Calculated properties

[PBE+D3(BJ)] AgInCl4 [P-1]: effective mass of electrons = 0.47 mₑ
[WC] NiCoGeSi (100) [P2₁], 9.1 Å slab: electron work function = 4.50 eV
[PBE] AlIn₆ [C2/m]: minimum distance between any two atoms = 3.083 Å
[r2SCAN] Ta3NbC2N2 [I4/mmm]: electronic DOS in a window of about ±0.4 eV centered on the Fermi energy = 0.368 states/eV per atom, excess enthalpy over a mechanical mixture of P4/mmm Nb₂CN and P4/mmm Ta₂CN = 3.738 meV per atom
[r2SCAN] ZnMg₃S₃O [Amm2], neutral zinc vacancy (VZn), 32-atom supercell, elemental reference states: E_f = 3.80 eV
[PBEsol] L12 Pd₃Fe (111), 4.4 Å slab: surface energy σ = 1.74 J m-2
[PBEsol] Cu2HfP2 [P-3m1], (0001) surface, 6.1 Å film (remark: doubtful): electron work function = 4.25 eV
[PW91] NiCo₂Ir (110) [Pmmm], 8.4 Å slab (remark: not the ground state): electron work function = 4.88 eV